DFT results

A S-for-O substitution paired with a P-for-Si substitution in α-quartz SiO₂ (P3₂21) (charge -1, C1 symmetry, atom: the defect's P, with 3 O as neighbours) was studied in r2SCAN (remark: further local modes may be missing), where its ωE (stiffest axis, all other atoms clamped) equals 533 1/cm, its second-highest vibrational wavenumber from the single-atom partial Hessian (all other atoms frozen) equals 477 1/cm and its lowest vibrational wavenumber from the single-atom partial Hessian (all other atoms frozen) equals 453 1/cm.